When gallium diffusing interstitially in TaN (space group P-62m) is calculated with RPBE on r2SCAN geometries (remark: not checked against measurements; may not be converged with the cell's size), the solution energy at the highest saddle point, relative to bulk Ga is 10.57 eV.